Calculated properties

Compound	Space group	Theory	Mean distance from the Mg site to its 6 nearest neighbours [Å]
Mg₄SSeTe₂	C2/m	r²SCAN	2.826
Mg₃SnGe₅P₆	Cm	r²SCAN	2.731
Mg5S2SeTe2	C2/m	r²SCAN	2.790
Pb₂MgSnSe₂S₂	Pm	PBEsol	2.767
Pb₂MgSTeSe	Cm	PBEsol	2.846